Computed values

[rigid-ion Morse (force field)] layered α-LiAlO2, biaxially strained by +1% in the (0001) plane, cell otherwise fixed: strain energy Es = 2.761 meV atom⁻¹, average in-plane normal stress (+ tensile, − compressive) = 5.438 GPa
[PET-OMat-S (machine-learned potential)] trigonal WMoC in P3m1, -4.5% strain applied along the [1-100] axis: strain energy Es = 31.56 meV atom⁻¹, uniaxial stress (+ tensile, − compressive) = -17.24 GPa
[DFT (PBE)] tetragonal Ba2TiSnO6 in P4/mmm, -0.8% (100) biaxial strain: strain energy Es = 1.818 meV atom⁻¹, average in-plane normal stress (+ tensile, − compressive) = -2.425 GPa
[MACE-MPA-0 (machine-learned potential)] tetragonal Cd2ZnTe3 in I-4m2, -1% (001) biaxial strain: strain energy Es = 0.821 meV atom⁻¹, average in-plane normal stress (+ tensile, − compressive) = -0.387 GPa
[Stillinger-Weber (force field)] rhombohedral ordered Cd0.2Zn0.8Se in R3m, -1% (0001) biaxial strain: strain energy Es = 1.827 meV atom⁻¹, average in-plane normal stress (+ tensile, − compressive) = -1.221 GPa
[PBE0] tetragonal Cu2GaInSe4 in I-4, +2.4% (001) biaxial strain (remark: doubtful: it includes the strain energy of another functional's geometry): strain energy Es = 0.821 meV atom⁻¹
[DFT (PBEsol)] HfSn3Se8, nanosheet, biaxial strain ε∥ = +2%: strain energy Es = 7.324 meV atom⁻¹, mean in-plane stress (σxx + σyy)/2 (negative in compression) = 1.407 N/m
[r2SCAN meta-GGA] tetragonal K2Zn6O7 in P4_2/mnm, -2.4% (001) biaxial strain: strain energy Es = 6.756 meV atom⁻¹, average in-plane normal stress (+ tensile, − compressive) = -3.498 GPa